First-principles data

| Formula | Symmetry | Case | Theory | Remark | Result |
|---|---|---|---|---|---|
| hafnium triselenide(0 1 0) | Cmcm | terminated by 2 Se, with Hf beneath | r²SCAN+rVV10 | - | E$_{cleav}$ 19.0 meV Å⁻²; isotropic surface stress f (tensile positive) 0.0 N/m |
| YZnGe | P63/mmc | (0001) surface, ending in Y over Zn and, on the other side, ending in Zn over Ge | r²SCAN | - | mean specific surface energy 1.52 J/m2; average isotropic surface stress (positive = tensile) 0.4 N/m |
| scheelite-type SrZnF$_4$ | - | F vacancy | r²SCAN with HSE06 band edges | further charges may be stable | (-/+) level relative to the valence band maximum 5.94 eV; (-/+) level's depth below the conduction band minimum 1.66 eV |
| CdZnTe$_2$ | P$\bar{4}$m2 | Zn vacancy | r²SCAN+rVV10 with HSE06 band edges | - | (2-/-) level relative to the valence band maximum 0.60 eV; (2-/-) level's depth below the conduction band minimum 1.22 eV |
| Nb3Cr3C | Fd-3m | (111) surface, ending in 3 Cr over 3 Nb | r²SCAN | - | work function 4.3 eV |
| HfNi$_4$P$_2$ | P4$_2$/mnm | dilute N incorporated on the P sublattice | r²SCAN | - | ΔH$_{soln}$ (at solute saturation) 2.63 eV; relaxation volume ΔV$_{rel}$ -0.9 Å³ per solute atom |
| InAlVF$_6$(11$\bar{2}$0) | P312 | F-terminated, with F beneath, from the bulk band edges | r²SCAN+U | - | IP 4.5 eV |
| Gd$_x$Bi$_{1-x}$VO$_4$ (x = 0.875) | I4$_1$/amd | random substitutional alloy | r²SCAN | - | cell volume per atom 14 Å3/atom |
| RbTmP$_4$O$_{12}$ | P2$_1$/c | Tm vacancy | r²SCAN with HSE06 band edges | further charges may be stable; 4f levels left out | (3-/2-) level relative to the valence band maximum 3.87 eV; (3-/2-) level's depth below the conduction band minimum 3.70 eV |
| olivine-type Ca$_2$SiSe$_4$ | - | Li incorporated on the Ca sublattice, Wyckoff site 4c, atomic coordinates 0.23, 0.25, 0.48 | r²SCAN+rVV10 with HSE06 band edges | further charges may be stable | zero-phonon line (ZPL) for electron capture at q = 0 2.64 eV; reorganization energy for electron capture by the q = 0 defect 0.63 eV; average vibrational quantum for electron capture by a centre of charge 0 28 meV; lower limit on the Huang–Rhys factor for electron capture by a center of charge 0 22.9; classical ΔE$_b$ for nonradiative electron capture at charge 0 1.59 eV; emission peak energy for radiative electron capture in charge state 0 2.01 eV |
| orpiment (diarsenic trisulfide) | - | (0 1 0)-oriented surface, S-terminated, with S and As beneath, from the bulk band edges | r²SCAN+rVV10 | - | electron affinity (EA) 3.9 eV |
| Cu$_2$CdSiSe$_3$S | Cm | P incorporated on the Si sublattice, at the allowed chemical potentials that minimize its formation energy | r²SCAN with HSE06 band edges | - | energy of formation for net charge +1 with the electron chemical potential at the VBM 1.05 eV; energy of formation for net charge 0 with the electron chemical potential at the VBM 2.29 eV; energy of formation for net charge -1 with the electron chemical potential at the VBM 3.79 eV |
| kawazulite (Bi$_2$Te$_2$Se) | - | Pb incorporated on the Bi sublattice | HSE06 | - | (-/0) level relative to the valence band maximum 0.00 eV; (-/0) level's depth below the conduction band minimum 0.71 eV |
| o-hafnium dioxide | Pca2$_1$ | Mg incorporated on the Hf sublattice | r²SCAN with HSE06 band edges | further charges may be stable | zero-phonon line (ZPL) for electron capture at q = 0 4.78 eV; reorganization energy for electron capture by the q = 0 defect 3.93 eV; average vibrational quantum for electron capture by a centre of charge 0 68 meV; lower limit on the Huang–Rhys factor for electron capture by a center of charge 0 58.2; classical ΔE$_b$ for nonradiative electron capture at charge 0 0.05 eV |
| pentavanadium octasulfide(1 0 0) | C2/m | VS$_2$-terminated, with VS$_2$ beneath, from the bulk band edges | r²SCAN | - | IP 5.6 eV |
| AgCdInS3 | Cm | (010) surface, ending in AgCdInS3 over AgCdInS3, from the bulk band edges | r²SCAN+rVV10 | - | electron affinity (EA) 5.1 eV |